Simulation summary

* tetragonal ZrFePt2 (space group I4/mmm): r2SCAN average Bader volume per Zr atom 12.0 Å3, average Bader volume per Fe atom 12.0 Å3, average Bader volume per Pt atom 19.7 Å3
* tetragonal LaAu3Si (space group I4mm): r2SCAN intraband plasma frequency 4.89 eV, root-mean-square Fermi velocity 6.22 ×10⁵ m/s, ρλ 13.7 ×10⁻¹⁶ Ω m², plasma frequency along the direction where it is lowest 4.81 eV, Drude plasma energy (maximum over directions) 5.03 eV, product of resistivity and electron mean free path along the most favourable axis 13.3 ×10⁻¹⁶ Ω m²
* La2Mg4RuPt (space group Amm2): r2SCAN shear modulus μ 25.2 GPa, tensile modulus 65.7 GPa, Poisson's ratio ν 0.30, density ρ 5.95 g/cm^3, B 55.6 GPa, universal elastic anisotropy (AU) 1.1
* tetragonal Cs2SrCaF6 (space group P4/mmm): r2SCAN heat of formation -3.70 eV/atom
* monoclinic Tl2AgPaS4 (space group P2/m): r2SCAN+rVV10 number of electrons in occupied 5f states per Pa atom 1.7, occupied Pa 5f band center relative to the valence band maximum -1.80 eV, number of electrons in occupied 3p states per S atom 4.5, occupied S 3p band center relative to the valence band maximum -2.78 eV
* orthorhombic Y2Ir5Ga4 (space group Fmmm): r2SCAN CIE L* 78, a* 2, b* coordinate in CIELAB colour space 2, C* (CIELAB color) 3
* tetragonal ZrRh2Ir (space group P4/mmm): r2SCAN interband imaginary permittivity ε″ at 0.5 eV 24, interband imaginary permittivity ε″ at 0.75 eV 34, interband imaginary permittivity ε″ at 1 eV 55, interband imaginary permittivity ε″ at 1.25 eV 49, interband imaginary permittivity ε″ at 1.5 eV 35, interband imaginary permittivity ε″ at 2 eV 23
* tetragonal HfNbMo2 (space group P4/mmm): r2SCAN intraband plasma frequency 7.01 eV, root-mean-square Fermi velocity 5.31 ×10⁵ m/s, ρλ 6.10 ×10⁻¹⁶ Ω m², plasma frequency along the direction where it is lowest 6.99 eV, Drude plasma energy (maximum over directions) 7.01 eV, product of resistivity and electron mean free path along the most favourable axis 6.07 ×10⁻¹⁶ Ω m²
* RbBiMnSe3 (space group P21/m): r2SCAN+rVV10 magnitude of the Mn spin magnetic moment with spin-orbit coupling 4.15 μB
* tetragonal Sc4CBi2 (space group I4/mmm): r2SCAN minimum scandium–carbon bond distance d_min 2.25 Å, minimum scandium–bismuth bond distance d_min 3.07 Å
* Ti2AlB6 (space group P6/mmm): r2SCAN shear modulus μ 191 GPa, tensile modulus 451 GPa, Poisson's ratio ν 0.18, density ρ 4.07 g/cm^3, B 230 GPa, universal elastic anisotropy (AU) 1.1
* KTlBr2 (space group P4/mmm): r2SCAN+rVV10 mean net atomic charge of K from Bader analysis 0.84 e, mean net atomic charge of Tl from Bader analysis 0.65 e, mean net atomic charge of Br from Bader analysis -0.75 e